Crystal	Symmetry	Case	Method	net spin moment [μB/atom]
trigonal Cr-Al compound Cr2Al	P-3m1	++− spin pattern	PBEsol	0.00